Relaxed structures from a DFT study of these cases:
- bis(ethylcyclopentadienyl)ruthenium adsorbed on a full inhibitor layer of (3-aminopropyl)triethoxysilane (bound by APTES → SiC9H22NO3* + H*; 1.7 per nm²) on amorphous Si3N4 with 4.3 NH2 and 4.3 NH per nm²
- the reaction N-H* + Ru(EtCp)2 → N-Ru(EtCp)* + EtCpH (Ru(EtCp)2 = bis(ethylcyclopentadienyl)ruthenium) at a full inhibitor layer of (3-aminopropyl)triethoxysilane (bound by APTES → SiC9H22NO3* + H*; 1.7 per nm²) on amorphous Si3N4 with 4.3 NH2 and 4.3 NH per nm²
- the reaction [C9H21NO3Si]H* + Ru(EtCp)2 → [C9H21NO3Si]Ru(EtCp)* + EtCpH (Ru(EtCp)2 = bis(ethylcyclopentadienyl)ruthenium) at a full inhibitor layer of (3-aminopropyl)triethoxysilane (bound by APTES → SiC9H22NO3* + H*; 1.7 per nm²) on amorphous Si3N4 with 4.3 NH2 and 4.3 NH per nm²
- bis(ethylcyclopentadienyl)ruthenium adsorbed on a full inhibitor layer of (3-aminopropyl)triethoxysilane (bound by APTES → SiC9H22NO3* + H*; 1.7 per nm²), less one molecule per cell, on amorphous Si3N4 with 4.3 NH2 and 4.3 NH per nm²
- the reaction N-H* + Ru(EtCp)2 → N-Ru(EtCp)* + EtCpH (Ru(EtCp)2 = bis(ethylcyclopentadienyl)ruthenium) at a full inhibitor layer of (3-aminopropyl)triethoxysilane (bound by APTES → SiC9H22NO3* + H*; 1.7 per nm²), less one molecule per cell, on amorphous Si3N4 with 4.3 NH2 and 4.3 NH per nm²
- the reaction [C9H21NO3Si]H* + Ru(EtCp)2 → [C9H21NO3Si]Ru(EtCp)* + EtCpH (Ru(EtCp)2 = bis(ethylcyclopentadienyl)ruthenium) at a full inhibitor layer of (3-aminopropyl)triethoxysilane (bound by APTES → SiC9H22NO3* + H*; 1.7 per nm²), less one molecule per cell, on amorphous Si3N4 with 4.3 NH2 and 4.3 NH per nm²

They can include metastable forms and reference structures, such as a clean host or a free molecule. Learned potentials proposed many of the starting structures, and made any amorphous part.

A slab (C16H59N47O3RuSi32), relaxed in r2SCAN+rVV10 with the first 39 atoms held:
158
Lattice="10.7284 0 0 0.5929 10.8538 0 0 0 30" pbc="T T F"
H 2.188 4.547 6
H 5.754 2.33 6.18
H 10.494 4.261 6.169
H 3.997 7.335 6.398
H 6.981 8.052 6.417
H 3.483 2.948 6.589
H 6.258 10.457 6.727
H 5.228 4.859 6.786
Si 1.007 4.577 6.898
H 1.956 8.568 7.009
H 10.335 1.802 7.178
N 3.734 6.919 7.282
Si 5.192 1.868 7.478
N 3.711 2.662 7.536
N 8.811 6.255 7.483
H 2.967 10.382 7.474
N 5.474 0.144 7.553
H 8.732 0.884 7.606
H 11.187 8.916 7.608
N 0.959 6.191 7.706
Si 7.428 7.49 7.714
N 8.138 0.096 7.828
Si 4.791 5.75 7.882
Si 2.231 7.385 7.867
N 10.335 8.554 8.019
N 1.193 3.546 8.275
Si 10.277 6.88 8.401
N 3.258 10.443 8.433
Si 10.619 2.415 8.501
N 6.178 6.616 8.522
Si 6.697 0.455 8.707
N 6.376 2.136 8.839
Si 2.889 3.427 8.774
Si 9.291 9.658 8.783
Si 8.696 4.95 8.914
N 7.897 8.588 8.904
N 9.094 3.269 8.985
N 3.942 4.813 9.137
N 2.371 7.853 9.543
N 0.564 1.182 9.536
Si 2.274 0.798 9.609
Si 3.481 9.253 9.624
N 9.79 5.978 9.786
Si 7.492 3.022 9.85
N 7.283 4.745 9.911
N 3.094 2.255 9.996
N 4.96 8.611 10.016
Si 6.611 8.927 10.016
Si 6.41 6.195 10.222
N 9.589 10.685 10.234
N 7.069 10.532 10.321
Si 10.484 0.35 10.812
Si 3.932 5.028 10.835
N 3.404 10.551 10.81
Si 2.029 7.02 11.139
N 5.003 6.232 11.241
N 6.913 7.64 11.173
N 0.933 9.678 11.243
N 2.314 5.276 11.302
Si 10.057 5.76 11.439
H 1.923 9.705 11.439
Si 8.436 10.354 11.43
N 7.758 2.434 11.474
Si 3.636 2.393 11.642
N 4.642 3.725 11.624
N 0.444 7.035 11.747
Si 4.781 7.903 11.655
N 10.486 4.104 11.792
N 9.076 8.852 12.081
Si 10.75 8.633 12.233
N 4.689 1.191 12.272
N 10.445 1.33 12.253
Si 9.409 2.751 12.279
N 3.069 7.92 12.26
Si 4.278 10.647 12.309
Si 1.411 4.178 12.375
Si 6.419 1.672 12.54
H 5.113 3.959 12.493
N 8.766 6.095 12.518
Si 7.999 7.606 12.5
N 2.179 2.619 12.577
N 5.161 9.234 12.719
N 7.351 0.281 12.857
H 8.464 5.35 13.132
H 6.057 9.354 13.177
Si 1.216 1.288 13.263
N 2.855 10.716 13.351
Si 2.466 9.004 13.632
H 7.85 10.537 13.666
N 0.739 8.91 13.766
N 6.238 2.71 13.867
N 9.062 3.202 13.927
N 1.249 4.823 13.991
H 0.76 5.714 13.976
N 7.309 8.042 14.004
H 7.049 3.188 14.235
H 9.84 3.749 14.29
H 6.456 5.229 14.307
H 6.42 7.656 14.317
H 8.942 2.408 14.547
H 2.135 5.012 14.456
H 5.527 2.519 14.552
H 4.075 4.026 14.618
H 11.123 8.39 14.564
H 7.972 8.019 14.775
N 0.773 1.613 14.898
H 0.728 2.596 15.141
C 5.774 5.389 15.126
Ru 4.174 6.907 15.094
H 8.845 0.138 15.158
N 3.04 8.439 15.164
C 4.507 4.766 15.277
H 8.637 5.762 15.483
H 1.379 1.142 15.556
H 8.029 10.191 15.891
H 10.313 5.842 16.011
H 1.643 9.738 16.118
C 8.932 10.778 16.105
H 7.323 1.821 16.218
C 5.92 6.345 16.173
H 0.957 7.297 16.151
C 9.286 6.088 16.299
H 6.768 6.991 16.347
C 3.873 5.319 16.439
O 9.149 7.515 16.369
C 2.326 8.911 16.351
C 7.982 1.202 16.831
H 2.913 5.007 16.831
O 9.844 10.02 16.897
C 4.756 6.306 17.019
C 1.534 7.754 16.961
H 8.891 1.765 17.053
H 3.049 9.283 17.09
H 2.248 6.989 17.246
H 9.019 4.29 17.413
Si 9.663 8.545 17.54
C 8.918 5.366 17.576
H 7.469 0.984 17.771
H 7.888 5.573 17.862
C 0.624 8.108 18.151
C 4.655 7.009 18.333
H 5.228 7.94 18.274
H 9.571 5.646 18.405
H 3.622 7.285 18.552
O 8.49 8.504 18.688
H 1.045 8.942 18.723
H 0.567 7.263 18.845
H 6.261 5.959 19.36
H 4.683 5.18 19.508
C 5.192 6.145 19.478
H 8.872 10.32 19.616
C 8.59 9.292 19.874
H 6.479 9.698 19.971
H 5.04 6.639 20.44
H 9.38 8.883 20.517
C 7.264 9.27 20.596
H 6.985 8.244 20.84
H 7.325 9.845 21.522
